Calculated properties

compound; system; theory; remark; result
amorphous HfO2 with 6.7 OH/nm²; "reaction C3H7O* + H2O → iPrOH + OH* at a full inhibitor layer of isopropanol (bound by iPrOH + OH* → C3H7O* + H2O; 5.0 per nm²), 1.19 nm² supercell, gas pressure 10 Pa"; transition-state theory on r2SCAN+rVV10; "this method missed its lab check on layers' densities and losses; an unconfirmed saddle; one patch of a glass that a learned potential made; other bonds change too; the loss may only thin the layer; the product isn't quite the equation's; the top comes before the co-reactant splits; with estimated vibrations"; "log10 of the net rate per site in s⁻¹, ignoring competing reactions (150 °C) 2.2; log10 of the net rate per site in s⁻¹, ignoring competing reactions (250 °C) 2.3; log10 of the net rate per site in s⁻¹, ignoring competing reactions (350 °C) 2.5; log10 of the net rate per site in s⁻¹, ignoring competing reactions (450 °C) 2.7"
clean (100) surface of TiN; "MoO2Cl2 adsorbed on a full inhibitor layer of CF3C2H4SH (bound by CF3C2H4SH → C3H4SF3* + ½ H2; 5.6 per nm²), 1.78 nm² supercell"; rev-vdW-DF2//r2SCAN+rVV10; "not checked against measurements; its electronic state is in doubt"; molecular adsorption energy (negative if bound) -0.20 eV
amorphous SiO2 with 4.1 OH per nm²; "reaction [C2F3O2]* + HfCp(NMe2)3 → NMe2* + [C2F3O2]Hf(C5H5)(NMe2)2 (HfCp(NMe2)3 = (cyclopentadienyl)tris(dimethylamido)hafnium) at a full inhibitor layer of CF3COOH (bound by CF3COOH + OH* → C2O2F3* + H2O; 3.4 per nm²), less one molecule per cell,, 1.45 nm² cell, gas at 10 Pa"; transition-state theory on optB88-vdW//r2SCAN+rVV10; "not checked against measurements; one patch of a glass that a learned potential made; the slab has a lower form; with estimated vibrations"; log10 of the rate constant of the reaction from the adsorbed state in s⁻¹ (250 °C) -3.3
bare W(110); "reaction MoO2(acac)2 → C10H13MoO6* + H* (by C-H scission; MoO2(acac)2 = bis(acetylacetonato)dioxomolybdenum) at a full inhibitor layer of bis(dimethylamino)dimethylsilane (bound by SiMe2(NMe2)2 → SiC4H12N* + C2H6N*; 1.3 per nm²), less one molecule per cell,, 1.48 nm² cell, gas at 10 Pa"; transition-state theory on optB88-vdW//r2SCAN+rVV10; "not checked against measurements; assumes that the H is carried off; with estimated vibrations"; "log10 of the net rate per site in s⁻¹, ignoring competing reactions (150 °C) 4.2; log10 of the net rate per site in s⁻¹, ignoring competing reactions (250 °C) 4.1; log10 of the net rate per site in s⁻¹, ignoring competing reactions (350 °C) 4.1"
bare Cu(111); "reaction [C2H3O2]* + Hf(OiPr)4 → OiPr* + [C2H3O2]Hf(OiPr)3* (Hf(OiPr)4 = tetraisopropoxohafnium) at a full inhibitor layer of acetic acid (bound by AcOH → C2H3O2* + ½ H2; 6.7 per nm²), 1.48 nm² cell"; r2SCAN+rVV10; "not checked against measurements; a lower path may exist"; "transition-state energy (relative to the separated reactants) 1.79 eV; activation barrier (from the adsorbed state) 2.61 eV"
Ru(0001) (clean surface); "reaction Ru(tmm)(CO)3 → Ru(tmm)(CO)2* + CO* (Ru(tmm)(CO)3 = tricarbonyl(trimethylenemethane)ruthenium) at a full inhibitor layer of 1-octanethiol (bound by OctSH → C8H17S* + ½ H2; 5.7 per nm²), 1.57 nm² supercell, gas pressure 10 Pa"; transition-state theory on optB88-vdW//r2SCAN+rVV10; "not checked against measurements; a higher saddle may lie on the way; an unconfirmed saddle; the inhibitors move aside, over an unknown barrier; with estimated vibrations"; "Arrhenius activation energy of the reaction from the adsorbed state (250 °C) 2.86 eV; log10 of the rate constant of the reaction from the adsorbed state in s⁻¹ (250 °C) -15.1; log10 of the reverse rate constant in s⁻¹ (250 °C) 9.5; log10 of the forward rate per site in s⁻¹, ignoring the reverse reaction (250 °C) -25.5"